{"compound": "Pt2Zn4AlSi", "space_group": "P-6m2", "system": "(11-20) surface, 10.4 Å film", "method": "r2SCAN", "mean density of states in a window of roughly ±0.2 eV centred on EF [states/eV per atom]": 0.238}
{"compound": "Ca3Cu2Zn2Sb4", "space_group": "P-3m1", "method": "HSE06", "mean density of states in a window of roughly ±0.4 eV centred on EF [states/eV per atom]": 0.030}